{"formula": "delafossite CuAlO₂", "sg": "R-3m", "case": "neutral Al_Cu, biaxially strained by +0.8% in the (0001) plane, cell of 28 atoms", "xc": "DFT (PBEsol)", "mean outward shift of the defect site's first shell of neighbours [Å]": 0.040, "largest shift of a host atom [Å]": 0.104}
{"formula": "La₃Si₃Sb", "sg": "P-6m2", "case": "neutral Si_Sb, 28-atom supercell", "xc": "DFT-LDA", "mean outward shift of the defect site's first shell of neighbours [Å]": -0.275, "largest shift of a host atom [Å]": 0.275}
{"formula": "YSc₆AlN₈", "sg": "C2/m", "case": "neutral V_N (next to 5 Sc and 1 Y), 32-atom supercell", "xc": "DFT (PBE)", "mean outward shift of the defect site's first shell of neighbours [Å]": 0.083, "largest shift of a host atom [Å]": 0.102}
{"formula": "MgZnHf₂O₆", "sg": "R3", "case": "neutral V_Hf (site 1 of 2), 40-atom supercell", "xc": "DFT (PBE)", "mean outward shift of the defect site's first shell of neighbours [Å]": 0.238, "largest shift of a host atom [Å]": 0.387}